Computed values

Crystal	Space group	System	Method	Remark	Result
transition state in the aqueous cleavage of the Si-O bond of Si(CH3)3-OSi(OH)3 (a cluster model of a silylated oxide or low-k film) by water	-	3 further explicit waters, in pure water, direct path with no adduct; at this point: Si-O forms, Si-O breaks and 3 H transfers	B3LYP-D4/C-PCM	-	Si(central)–O(leaving) bond length 1.892 angstrom; modulus of the imaginary frequency ωi 76 cm-1; bond-forming Si–O distance 2.450 angstrom; bond angle between the attacking and departing groups 176 °
face-centered cubic lead	-	(110) single crystal, in-plane transport perpendicular to [11̄0], fully diffuse surface scattering (p = 0)	r²SCAN + a Boltzmann size-effect model	not checked against measurements; the phonons aren't converged; the lattice has imaginary phonons at 295 K in one or more functionals	square-wire resistivity at 295 K and 5 nm linewidth 36.3 μΩ cm; square-wire resistivity at 295 K and 10 nm linewidth 26.8 μΩ cm; square-wire resistivity at 295 K and 20 nm linewidth 22.0 μΩ cm
Si dangling bond back-bonded to two N and one O near the Si₄O₅N₂/Si(001) interface	-	4.1 Å into the amorphous Si4O5N2 from interface 1, total charge 0, reaction: Si-H + H2O → Si-OH + H2	HSE06 + transition-state theory with a kT/h prefactor	one path at one site in one model; an end point may not be fully relaxed; not checked against measurements	base-10 logarithm of the reverse rate constant (s⁻¹) including zero-point energy at 125 °C -14.5; base-10 logarithm of the reverse rate constant (s⁻¹) including zero-point energy at 400 °C -3.0
hydroxylated (1̄11) face of monoclinic-phase HfO₂ with singly coordinated OH at 2.3 nm⁻² and bridging OH at 2.3 nm⁻²	-	gain peak (mostly the O-H stretch of OH bonded to Hf and Zn) in the infrared difference spectrum (after less before, reacting groups only, field normal to the surface, 20 cm-1 line width) of the step O-H* + ZnEt2 → O-ZnEt* + C2H6, 1.3 nm² surface cell	r²SCAN+rVV10	not checked against measurements; the product may have lower forms	gain in integrated IR intensity per cell, taken as that of one line of matching height 6.0 km/mol
amorphous InGaZnO4 (cooled at 270 K/ps)	-	In atom (neighbours O at 2.02, 2.09, 2.13, 2.24, 2.30 and 2.46 Å; nearest metal Ga at 2.98 Å; 3.12 Å from the defect) at interstitial H (charge 0; as H on metal; nearest metals Zn at 1.8 Å, Ga at 2.0 Å, Zn at 2.7 Å, In at 3.1 Å and Ga at 3.1 Å)	DFT (r2SCAN)	a learned potential made the glass; the structure isn't a minimum in HSE06; this method's Ga and In couplings were 30 to 70% too small in two measured radicals; the isotropic part lacks core polarization; this form is never the stable one in HSE06	A_iso(¹¹⁵In) -29.2 MHz; ¹¹⁵In HFCC (smallest-magnitude principal component) -28.6 MHz; principal ¹¹⁵In hyperfine coupling constant of intermediate magnitude -28.9 MHz; largest-magnitude eigenvalue of the In-115 hyperfine matrix -30.1 MHz
an adlayer of HCOO on Cu(111)	-	0.9 nm² cell	r²SCAN+rVV10//rev-vdW-DF2	-	adsorbate formation energy, averaged over all adsorbates at 1.1/nm², with respect to H₂O(g), CH₄(g) and H₂(g) 1.38 eV; adsorbate formation energy, averaged over all adsorbates at 2.2/nm², with respect to H₂O(g), CH₄(g) and H₂(g) 1.35 eV; adsorbate formation energy, averaged over all adsorbates at 3.3/nm², with respect to H₂O(g), CH₄(g) and H₂(g) 1.34 eV; adsorbate formation energy, averaged over all adsorbates at 4.4/nm², with respect to H₂O(g), CH₄(g) and H₂(g) 1.37 eV; adsorbate formation energy, averaged over all adsorbates at 5.5/nm², with respect to H₂O(g), CH₄(g) and H₂(g) 1.36 eV; adsorbate formation energy, averaged over all adsorbates at 6.7/nm², with respect to H₂O(g), CH₄(g) and H₂(g) 1.39 eV
wurtzite aluminum nitride	P6₃mc	vacant Al site (Va_Al), net spin moment: 3 μB for charge 0, 2 μB for charge -1	DFT (r2SCAN)	from an extrapolated curve; such barriers missed their lab check, and real ones can be far lower	classical hole trapping barrier from configuration-coordinate potential energy curves, defect charge -1 before capture 0.53 eV
bare (100)-oriented TiN relative to amorphous Si₃N₄ with surface group densities of 4.3 nm⁻² for NH₂ and 4.3 nm⁻² for NH	-	initial uptake of (benzene)(1,3-cyclohexadiene)ruthenium after the inhibitor bis(dimethylamino)dimethylsilane (100 Pa; a layer with a one-molecule gap in each cell wherever it stays), P_prec = 10 Pa	transition-state theory on optB88-vdW//r²SCAN+rVV10 (no better than guessing on published processes)	r2SCAN+rVV10 missed its lab check on sticking probabilities; first steps on ideal surfaces, not a film's selectivity; one patch of a glass that a learned potential made; the limits are for a further step that takes 1 s or no time; the slab has a lower form; this approach missed its lab check on selectivity; uptake on Si3N4 may be too low; uptake on TiN(100) is rough	lower-bound estimate of the decadic logarithm of the uptake-rate ratio of TiN(100) to Si₃N₄ at 150 °C 11.7; lower-bound estimate of the decadic logarithm of the uptake-rate ratio of TiN(100) to Si₃N₄ at 250 °C 10.0; lower-bound estimate of the decadic logarithm of the uptake-rate ratio of TiN(100) to Si₃N₄ at 350 °C 9.5; upper estimate of the log10 relative uptake rate, TiN (100) versus Si₃N₄, at 150 °C 17.1; upper estimate of the log10 relative uptake rate, TiN (100) versus Si₃N₄, at 250 °C 17.2; upper estimate of the log10 relative uptake rate, TiN (100) versus Si₃N₄, at 350 °C 16.9
α-quartz silica	P3₂21	F interstitial (Fᵢ), 0 charge state, S = 1/2, symmetry close to C1	r²SCAN on HSE06 geometries	-	integrated spin density summed over all F sites 0.01 electrons; integrated spin density summed over all O sites 1.00 electrons; integrated spin density summed over all Si sites -0.01 electrons
β-Ga2O3	C2/m	Mg on Ga's site next to interstitial H, charge 0, at a 6-fold site of Ga, C1 symmetry	DFT (r2SCAN)	-	H-O bond distance at the defect site 0.979 angstrom; d(H···O) from the defect H to the closest acceptor it faces 1.91 angstrom; total spin magnetic moment 0 μB
Ge–H bond cleavage in the germanium cluster model GeH₂(GeH₃)-H by OH⁻ in aqueous solution	-	3 additional explicit water molecules, 1 M etchant, direct pathway without adduct formation	ωB97M-V/C-PCM//B3LYP-D4	this method missed its lab check; the change with temperature is unreliable; rough, as its top isn't a saddle; ωB97M-V's barriers for Ge and SiGe are far above those from measured etch rates	base-10 logarithm of the per-bond Eyring rate in s⁻¹ at 80 °C and an etchant concentration of 1 mol L⁻¹ -6.6
Zn vacancy at the 180° domain wall on (213̄0) in wurtzite ZnO	-	kinked IDB*, kink spacing 2½ cells, migrating by kink motion, charge state -2, one defect per 89 Å² of wall	HSE06 on r²SCAN+rVV10 geometries	not checked against measurements; uncorrected for its images' field, which can attract the wall	defect binding energy at the domain wall, where positive values favour binding 0.328 eV; defect energy offset between the two domains, magnitude 0.001 eV